Simulation summary

Ca₃TcO₆ (space group R3̄) was studied in r2SCAN meta-GGA, where its other spins edge below the valence band top equals 1.53 eV and its other spins edge above the conduction band bottom equals 0.40 eV.
Within r2SCAN meta-GGA, ScPtAl (space group Pnma) is found to have an interband ε2 (3 eV) of 11 and an interband ε2 (5 eV) of 8.3.
Within r2SCAN meta-GGA, YScAg₂Sn₂ (space group P3m1) is found to have an interband ε2 (3 eV) of 14 and an interband ε2 (5 eV) of 8.8.
Np₂H₂I₃Cl (space group P3m1) was studied in r2SCAN+rVV10, where its hole mass (in the ab plane) equals 7.4 m_e.
BaGa2Sb2 (space group Pnma) was studied in r2SCAN+rVV10, where its gap slope with pressure equals -10.0 meV/GPa, its calculated gap slope with log volume equals 0.42 eV, its calculated least direct gap slope with log volume equals 0.06 eV and its hydrostatic bulk modulus equals 42.2 GPa.
Within r2SCAN meta-GGA, Rb₂SrCu₃F₁₂ (space group C2/m) is found to have a magnetisation of 0.059 T and a spin polarisation at Fermi level of 35 %.
LaCrFeP₂ (space group I4̄m2) was studied in r2SCAN meta-GGA, where its unscreened plasma energy of free electrons equals 2.70 eV, its least unscreened plasma energy over polarisations equals 2.15 eV, its lowest plasmon equals 16.42 eV, its sunlight absorbed by an opaque piece equals 47 %, its daylight through a 10 nm film equals 28 % and its width of hyperbolic range equals 0.00 eV.
Within r2SCAN+rVV10, Y3AuTe2 (space group Fddd) is found to have an electrons per atom (filled shells, Te 5p) of 4.6 and a band centre from the Fermi level (filled shells, Te 5p) of -3.94 eV.